Simulation summary

compound; space group; theory; remark; formation energy [eV per atom]
ScYN2; C2/m; PBEsol; doubtful: it includes the strain energy of another functional's geometry; -1.9